Simulation summary

Crystal; System; Theory; Remark; Average bond length d_av of Zn [Å]; Minimum bond length around Zn [Å]; Effective co-ordination number of zinc; Largest zinc shift from the ideal position [Å]; Average bond length d_av of Ti [Å]; Minimum bond length around Ti [Å]
anatase TiO2 with 2 Zn for Ti and 4 Sb for Ti in 12 formula units; lowest arrangement found, stress-free, space group Cc; r2SCAN+rVV10; not checked against measurements; 2.077; 2.023; 5.9; 0.03; 1.952; 1.826